First-principles data

At the PBE0 level, indium-site gallium (Ga_In) in HgInPSe (R3m) (dopant: Ga, 7.69%) (remark: doubtful: differences from other cells or methods may come from unequal k-meshes, smearings or other settings) shows a calculated maximum gap around the Fermi energy of 1.359 eV and a calculated energy separation between the highest filled and lowest empty states of 1.359 eV.

According to HSE, a neutral O vacancy (site 5 of 5) in Ca2VMnO7 (Cm) (33-atom cell) has a calculated maximum gap around the Fermi energy of 2.838 eV, a calculated energy separation between the highest filled and lowest empty states of 2.838 eV, a total spin magnetic moment of the cell of 8 Bohr magnetons and a largest atomic spin magnetic moment of 2.492 Bohr magnetons.

At the r²SCAN level, gold-site nickel (Ni_Au) in HfAuIn (P-6m2) (on 1 of 12 sublattice sites) (remark: doubtful: the cells may differ in a second way, such as a distortion that only some of them made, so their differences needn't come from the stated change) shows a substitution energy E_sub of 0.33 eV.

At the SevenNet-0 (machine-learned potential) level, Pd3TeSe3 (Cm) shows a V/N of 20.7 Å3/atom.

According to PET-MAD-S 1.6 (machine-learned potential), Cs2Li2SeS (P-1) has a highest zone-center phonon frequency of the computed cell of 649.3 cm⁻¹ and a CsLiSe–CsLiS mixing energy (Cmcm endmembers as reference) of 1.306 meV atom⁻¹.

According to r²SCAN, a (010)-oriented BaAg5Zn2 surface (Immm) (7.6 Å thick) has a calculated band gap of 0.00 eV.

According to BEEF-vdW, a (100)-oriented SrMgAgSn2 surface (I-4m2) (11.5 Å thick) has a calculated band gap of 0.00 eV.

According to GGA-PBEsol, the (110) surface of CoPt3 (Pmmm) (6.6 Å film) has a magnetization M of 0.78 Bohr magnetons per atom.